Calculated properties

According to r2SCAN+U, CuZnF₄ (copper zinc fluoride) in C2/m, #12 has a crystal density of 4.95 g/cm^3 and an energy relative to the most stable decomposition products of 5 meV/atom.

According to r2SCAN, Sc₂MgB₆ (scandium magnesium boride) in Pbam, #55 has a crystal density of 3.32 g/cm^3, an energy relative to the most stable decomposition products of 62 meV/atom, a cohesive energy of 5.82 eV/atom and a Fermi-level density of states of 0.19 per eV per atom.

At the r2SCAN level, intermetallic NaCd₁₂In in Fm3̄c, #226 shows a crystal density of 7.38 g/cm^3, an energy relative to the most stable decomposition products of 32 meV/atom, a cohesive energy of 1.18 eV/atom and a Fermi-level density of states of 0.30 per eV per atom.

According to r2SCAN+rVV10, As₂TeS₂ in C2, #5 has a crystal density of 4.29 g/cm^3, an energy relative to the most stable decomposition products of 22 meV/atom and a cohesive energy of 3.06 eV/atom.

According to r2SCAN+rVV10, BeAl₂Se₄ (beryllium aluminum selenide) in I4̄, #82 has a crystal density of 4.07 g/cm^3, an energy relative to the most stable decomposition products of -5 meV/atom and a cohesive energy of 4.16 eV/atom.

According to r2SCAN+rVV10, CuCdAl₃Sb₂Te₃ in Imm2, #44 has a crystal density of 4.98 g/cm^3, an energy relative to the most stable decomposition products of 70 meV/atom and a cohesive energy of 3.29 eV/atom.

According to HSE06, MgRuN2 in Pna21 has a crystal density of 5.18 g/cm^3 and an energy relative to the most stable decomposition products of 299 meV/atom.

At the r2SCAN+rVV10 level, MgSc2S3 in Immm shows a crystal density of 3.32 g/cm^3, an energy relative to the most stable decomposition products of 72 meV/atom, a cohesive energy of 5.18 eV/atom and a Fermi-level density of states of 0.41 per eV per atom.

According to r2SCAN, intermetallic TiFeCoAl in F4̄3m, #216 has a crystal density of 6.59 g/cm^3, an energy relative to the most stable decomposition products of -14 meV/atom and a cohesive energy of 4.88 eV/atom.

According to rev-vdW-DF2, BaMgGe (barium magnesium germanide) in P4/nmm, #129 has a crystal density of 4.58 g/cm^3, an energy relative to the most stable decomposition products of -98 meV/atom and a Fermi-level density of states of 0.10 per eV per atom. Measurements on it find a density of 4.54 g/cm³ (anti-PbFCl type, directly measured density).

According to r2SCAN+U, BaPb₃Fe₂Nb₂O₁₂ in P4₂nm, #102 has a crystal density of 7.70 g/cm^3.

According to r2SCAN, Mg2N in R-3m has a crystal density of 2.26 g/cm^3, an energy relative to the most stable decomposition products of 156 meV/atom, a cohesive energy of 3.36 eV/atom and a Fermi-level density of states of 0.24 per eV per atom.

According to r2SCAN+U, La₃Co₂NbO₉ (lanthanum cobalt niobium oxide) in P2₁/c, #14 has a crystal density of 6.63 g/cm^3 and an energy relative to the most stable decomposition products of 2 meV/atom.

According to r2SCAN, Hf₂AlN MAX phase has a crystal density of 10.59 g/cm^3, an energy relative to the most stable decomposition products of 34 meV/atom, a cohesive energy of 6.50 eV/atom and a Fermi-level density of states of 0.32 per eV per atom.

At the r2SCAN+rVV10 level, CsDySb₂Te₅ in Pnma, #62 shows a crystal density of 5.88 g/cm^3 and an energy relative to the most stable decomposition products of 12 meV/atom.

At the r2SCAN level, V₃Ni₂SiO in Fd3̄m, #227 shows a crystal density of 6.80 g/cm^3, an energy relative to the most stable decomposition products of -32 meV/atom, a cohesive energy of 5.42 eV/atom and a Fermi-level density of states of 0.56 per eV per atom.

At the rev-vdW-DF2 level, Rb₂PdTeS in Imm2, #44 shows a crystal density of 4.76 g/cm^3 and an energy relative to the most stable decomposition products of 31 meV/atom.

According to r2SCAN+rVV10, AgNbSe3 in Pnma has a crystal density of 5.81 g/cm^3, an energy relative to the most stable decomposition products of 90 meV/atom and a cohesive energy of 4.18 eV/atom.

According to r2SCAN+rVV10, In₃O₄ (indium oxide) in Fd3̄m, #227 has a crystal density of 6.89 g/cm^3, an energy relative to the most stable decomposition products of 118 meV/atom, a cohesive energy of 4.46 eV/atom and a Fermi-level density of states of 0.17 per eV per atom.

At the r2SCAN level, TiNbB₄ (titanium niobium boride) in Cmcm, #63 shows a crystal density of 5.73 g/cm^3, an energy relative to the most stable decomposition products of -6 meV/atom, a cohesive energy of 6.91 eV/atom and a Fermi-level density of states of 0.23 per eV per atom.

According to r2SCAN+rVV10, Li₂InSb (lithium indium antimonide) in Fm3̄m, #225 has a crystal density of 5.03 g/cm^3, an energy relative to the most stable decomposition products of 87 meV/atom, a cohesive energy of 2.60 eV/atom and a Fermi-level density of states of 0.02 per eV per atom.

According to r2SCAN, α-Hg2MoO4 in C2/c has a crystal density of 8.09 g/cm^3, an energy relative to the most stable decomposition products of -27 meV/atom and a cohesive energy of 3.94 eV/atom.

At the r2SCAN level, LaAsF in Cmce, #64 shows a crystal density of 5.93 g/cm^3, an energy relative to the most stable decomposition products of 202 meV/atom and a cohesive energy of 5.18 eV/atom.

According to r2SCAN, KTh2Si6N11 in P4bm has a crystal density of 5.50 g/cm^3, an energy relative to the most stable decomposition products of 11 meV/atom and a cohesive energy of 6.03 eV/atom.

At the r2SCAN level, SrThTa₂O₈ (strontium thorium tantalum oxide) in C2, #5 shows a crystal density of 8.28 g/cm^3, an energy relative to the most stable decomposition products of 50 meV/atom and a cohesive energy of 7.33 eV/atom.

At the r2SCAN+rVV10 level, KSbSe₂ in Cc, #9 shows a crystal density of 3.97 g/cm^3, an energy relative to the most stable decomposition products of 33 meV/atom and a cohesive energy of 3.06 eV/atom.

At the r2SCAN level, ScTi3 in P63/mmc shows a crystal density of 4.15 g/cm^3, a cohesive energy of 4.45 eV/atom and a Fermi-level density of states of 0.841 per eV per atom.

At the r2SCAN+U level, TlCuO (thallium copper oxide) in R3̄c, #167 shows a crystal density of 7.97 g/cm^3 and an energy relative to the most stable decomposition products of 65 meV/atom.

According to r2SCAN+rVV10, GaAlGeSiAs₂ in P6₃mc, #186 has a crystal density of 4.34 g/cm^3, an energy relative to the most stable decomposition products of 36 meV/atom and a cohesive energy of 3.94 eV/atom.

At the optB86b-vdW level, GaSiTe in R3̄m, #166 shows a crystal density of 4.62 g/cm^3 and an energy relative to the most stable decomposition products of 33 meV/atom.

According to r2SCAN, Ni2Be2P in P-3m1 has a crystal density of 5.22 g/cm^3, an energy relative to the most stable decomposition products of 193 meV/atom, a cohesive energy of 4.32 eV/atom and a Fermi-level density of states of 0.26 per eV per atom.

At the r2SCAN level, YSiHBrF₃ in P2/m, #10 shows a crystal density of 3.02 g/cm^3, an energy relative to the most stable decomposition products of 89 meV/atom and a cohesive energy of 4.80 eV/atom.